trigonal ordered W0.75Mo0.25S1.75Se0.25 (P3m1, no. 156) (+1% (0001) biaxial strain) was studied in PBE+D3(BJ), where its lattice constant a equals 3.200 Å, its lattice constant c equals 24.33 Å, its density equals 7.320 g/cm³, its mean distance to the nearest neighbour equals 2.423 Å, its shortest distance from W to its first shell of neighbours equals 2.409 Å and its longest distance from W to its first shell of neighbours equals 2.527 Å.
rhombohedral Sn4Ni3Co (R3, no. 146) was studied in GGA-PBEsol, where its lattice constant a equals 7.062 Å, its lattice constant c equals 8.666 Å, its density equals 9.448 g/cm³ and its mean distance to the nearest neighbour equals 2.614 Å.
Within PBE+D3(BJ), MoWS2Te2 (P-6m2) (-0.75% biaxial strain in the (0001) plane) is found to have a lattice constant a of 3.283 Å, a lattice constant c of 13.01 Å, a density of 8.191 g/cm³, a mean distance to the nearest neighbour of 2.562 Å, a shortest distance from Te to its first shell of neighbours of 2.687 Å and a longest distance from Te to its first shell of neighbours of 2.687 Å.
rhombohedral Ti2NiCoO6 (R3, no. 146) (ε_[0001] = +1.5%, uniaxial) was studied in GGA-PBEsol, where its lattice constant a equals 4.991 Å, its lattice constant c equals 13.85 Å, its density equals 5.158 g/cm³, its mean distance to the nearest neighbour equals 1.905 Å, its shortest distance from Ti to its first shell of neighbours equals 1.873 Å and its longest distance from Ti to its first shell of neighbours equals 2.100 Å.